Calculated properties

| crystal | space group | system | theory | result |
|---|---|---|---|---|
| nickel | Pm-3n | - | PBEsol+DMFT | largest lasting moment of a d shell in the paramagnet 0.386 μB; largest instantaneous moment of a d shell 1.040 μB; mass enhancement of the quasiparticles 2.524 |
| Ag₂GaBSSe₃ | P1 | +1% (001) biaxial strain | TASK | calculated smallest direct gap 2.277 eV |
| intermetallic MnCo₂In | Fm-3m | - | DFT-PBEsol | lowest optical phonon at the zone centre (negative if imaginary) 202.0 cm⁻¹ |
| SnSi₇ (tin silicide) | Pmm2 | under an applied pressure of 0.5 GPa | GFN1-xTB (tight binding) | volume 23 Å³/atom |
| GaVO4 | P2/c | - | PBEsol+U | mean electronic relative permittivity 7.076; long-wavelength refractive index (mean over directions) 2.660 |
| NaSr₂InI₅Br | P1 | - | MACE-MPA-0 (machine-learned potential) | volume 45 Å³/atom |
| KCs2BP2 | I4/mmm | - | PET-OMat-S (machine-learned potential) | lowest optical phonon at the zone centre (negative if imaginary) -60.41 cm⁻¹ |
| Ca₂SeTe | P4/mmm | - | DFT-r2SCAN | energy of formation -2.1 eV/atom |